Calculated properties

Calculations on the reaction O-H* + SiH3(NSi2H6) → O-SiH3* + disilazane (first ligand exchange) on hydroxylated (-111) surface of monoclinic HfO2, bearing 2.3 terminal and 2.3 bridging OH groups per square nanometre (1.31 nm² supercell) with HSE06-D3(BJ)//r2SCAN+rVV10 (remark: not checked against measurements) yield an energy of the separated products relative to the separated reactants, at the best site found of -0.94 eV.